Computed values

| crystal | case | functional | remark | result |
|---|---|---|---|---|
| clean (101̄0) face of GaN | reaction Ge (adatom) + Ga (top layer) → Ge (top layer) + Ga (adatom) (incorporation of an adatom), 1.32 nm² surface cell | r²SCAN+rVV10 | - | mean Ge–host bond length (Ge as an adatom) 2.29 angstrom; average Ge–host bond length for Ge in the top layer 2.21 angstrom |
| fluorine substituting for oxygen in amorphous indium gallium zinc oxide (In:Ga:Zn = 2:2:1) | on O site, pre-defect bond distances to Ga/In/In = 1.86/2.09/2.23 Å | DD-PBE0 | a learned potential made the glass; not checked against measurements; one site in one model | (+/-) transition level below the conduction band -0.31 eV |